DFT results

Formula	Symmetry	Case	Theory	Remark	Result
monoclinic ZrO2	-	defect pair of tantalum incorporated on the zirconium sublattice and an oxygen self-interstitial, charge 0, spin 1/2, about C1 symmetry, nucleus: O with 2 O at 2.03 to 2.30 Å and 3 Zr at 2.11 to 2.38 Å, part of the defect and with the most spin	DD-PBE0 on HSE06 geometries	this charge is never the stable one	a_iso(¹⁷O) -54.1 MHz; anisotropic ¹⁷O hyperfine coupling constant b (A∥ = a + 2b) -93.4 MHz; ¹⁷O quadrupole coupling constant -8.14 MHz; Voronoi spin population of the atom 0.577 electrons
α-Al2O3	-	interstitial ruthenium atom, charge 0, spin 1, about S6 symmetry, nucleus: O with 4 Al at 1.86 to 2.13 Å and 1 Ru at 2.22 Å, 2.22 Å from the atom with the most spin, mean of 6 alike	PBEsol on HSE06 geometries	the ground state is unsure	a_iso(¹⁷O) -37.7 MHz; anisotropic ¹⁷O hyperfine coupling constant b (A∥ = a + 2b) -6.05 MHz; ¹⁷O quadrupole coupling constant -1.33 MHz; Voronoi spin population of the atom 0.075 electrons
monoclinic HfO2	P2_1/c	defect pair of lutetium incorporated on the hafnium sublattice and zirconium incorporated on the hafnium sublattice, charge 0, spin 1/2, about C1 symmetry, nucleus: O with 2 Hf at 2.11 to 2.21 Å and 1 Lu at 2.25 Å, with the most spin	r²SCAN on HSE06 geometries	in a test radical the isotropic part was over 25% off the all-electron value	a_iso(¹⁷O) -75.2 MHz; anisotropic ¹⁷O hyperfine coupling constant b (A∥ = a + 2b) -96.4 MHz
ordered Hf0.5Zr0.5O2	Pc	tantalum incorporated on the hafnium sublattice, polar orthorhombic phase, Hf and Zr in alternate (001) planes, charge -2, spin 1/2, about C1 symmetry, nucleus: O with 1 Ta at 2.06 Å, 1 Hf at 2.13 Å and 1 Zr at 2.15 Å, 2.06 Å from the atom with the most spin	DD-PBE0 on HSE06 geometries	this charge is never the stable one	a_iso(¹⁷O) 0.21 MHz; anisotropic ¹⁷O hyperfine coupling constant b (A∥ = a + 2b) -3.73 MHz; ¹⁷O quadrupole coupling constant 2.26 MHz; Voronoi spin population of the atom 0.040 electrons